With LAK, we obtain for CsRbIn2Br4 (C2) (remark: doubtful: it includes the strain energy of another functional's geometry) a ΔE_mix vs. C2/c CsInBr₂ and C2/c RbInBr₂ of 4.956 meV/atom.